Computed values

When the Zr_In–O_i center in bixbyite indium oxide (charge 0, spin 1/2, on the In site with 6 O at a mean 2.19 Å, about C1 symmetry, nucleus: In with 6 O at 2.09 to 2.22 Å, 3.8 Å from the atom with the most spin) is calculated with PBEsol on HSE06 geometries (remark: this charge is never the stable one), the quadrupolar coupling constant CQ of ¹¹⁵In is 141 MHz and the spin-up minus spin-down electron count in the atom's Voronoi cell is 0.002 electrons.

We ran PBEsol on HSE06 geometries on the In_Sn defect in rutile tin dioxide (charge 0, spin 1/2, about Cs symmetry, nucleus: In with 6 O at 2.09 to 2.29 Å, part of the defect, 2.29 Å from the atom with the most spin) and found that its quadrupolar coupling constant CQ of ¹¹⁵In is 132 MHz and its spin-up minus spin-down electron count in the atom's Voronoi cell is -0.004 electrons.